zinc oxide (ZnO), Zn-site vacancy (V_{Zn}), charge -1, spin 1/2, about Cs symmetry, nucleus: Zn with 4 O at 1.96 to 1.98 Å, 3.56 Å from the atom with the most spin by hybrid DFT (HSE06) (remark: the isotropic part lacks core polarization) => a_iso(⁶⁷Zn) -1.80 MHz, ⁶⁷Zn anisotropic hyperfine constant b (A∥ = a + 2b) -0.10 MHz